DFT results

Calculations on Ag15InAl16Se24S8 (P1) with r²SCANh yield a calculated SOC-corrected band gap of 1.40 eV, a ρ of 4.70 g/cc and an energy relative to competing phases of 51 meV per atom.
Calculations on Be2GaN4P (No. 62) with r2SCAN yield a cell volume per atom of 9 Å^3/atom.
With HSE06, we obtain for Mg3N4W (No. 31) a calculated minimum direct energy gap of 5.02 eV, a calculated SOC-corrected band gap of 4.83 eV, a ρ of 5.07 g/cc and an energy relative to competing phases of -106 meV per atom.
Calculations on Sc5Pt3 (P63/mcm) with r2SCAN yield an enthalpy of formation of -1.1 eV atom⁻¹.
Experiment gives ZnAl2O4 (Fd-3m) a density of 4.58 g/cm³ (293 K). Calculations on gahnite (zinc aluminate) with HSE06 yield a calculated minimum direct energy gap of 5.99 eV, a ρ of 4.62 g/cc and an energy relative to competing phases of -70 meV per atom.
With r²SCAN+rVV10, we obtain for I6PbTi (No. 164) a shear modulus G of 4 GPa and an elastic modulus (E) of 10 GPa.
With r²SCAN+rVV10, we obtain for Ca8Ga2As2Se7 (P-3m1) a calculated VBM–CBM gap of 0.7 eV.
Calculations on BSZr (No. 63) with r²SCAN+rVV10 yield a shear modulus G of 61 GPa and an elastic modulus (E) of 143 GPa.